First-principles data

According to r²SCAN, Al-site Mo (Mo_Al) in luzonite Ga0.75Al0.25As (atomically ordered alloy) (remark: this charge state isn't settled) has a dNN(Mo–As) at q = 0 of 2.46 Å and an off-center distance of the Mo dopant, charge state 0 of 0.01 Å.

At the r²SCAN level, an added Cl atom in CoSi2 in Fm-3m (having taken the site of one Co, which it pushed off) (remark: probably only metastable against splitting into two defects) shows a Δr(Cl, nearest ideal Co site) of 0.39 Å.

At the rev-vdW-DF2 level, the band of the O-H stretch of OH bonded to Ge (one mode per cell) at the reacting site before the step Ge-O-H* + HfCl4 → Ge-O-HfCl3* + HCl (earlier: GeCl4 binds at O-H and loses Cl as HCl, then H2O replaces the grafted group's Cl with OH, releasing HCl (three times)) on α-cristobalite SiO2(101) with 4.9 single silanols per nm² (1.6 nm² cell) (remark: such values missed their lab check in r2SCAN+rVV10) shows a band position (harmonic approximation) of 3675 1/cm.

According to r2SCAN ΔSCF on r2SCAN+rVV10 geometries, a P atom (bonded to 3 H, and to Zn of the surface) of intact adsorbed PH3 on hydroxyl-covered wurtzite-type ZnO(0001) bearing 5.6 bridge-bonded OH groups per square nanometer (0.92 nm⁻² coverage) (remark: not checked against measurements; the slab has an unscreened polarization field; a bond of the surface opens) has a ΔBE(P 2p3/2) vs. gas-phase PH3 (reference P bonded to 3 H) of -1.82 eV, an initial-state P 2p3/2 chemical shift referenced to P bonded to 3 H atoms in the free PH3 molecule of 0.13 eV and a final-state relaxation contribution to the P 2p3/2 chemical shift from phosphorus bonded to 3 hydrogen atoms in the free PH3 molecule of -1.95 eV.